Simulation summary

TiVO4 (Pc, no. 7), +2.25% shear strain between [001] and [010] by DFT (PBEsol) => net magnetic moment μ 0.17 Bohr magnetons per atom
LiNi5O5F (P4/mmm, no. 123) by PBE+U => net magnetic moment μ 0.00 Bohr magnetons per atom
Gd2TiN3 (Immm, no. 71) by DFT (PBEsol) => net magnetic moment μ 2.30 Bohr magnetons per atom
Heusler MnRu2Si (Fm-3m) by DFT (PBE) (remark: not the ground state) => net magnetic moment μ 0.75 Bohr magnetons per atom